[r²SCAN] eta-carbide-type Ti₃Cu₃O: K0 = 168 GPa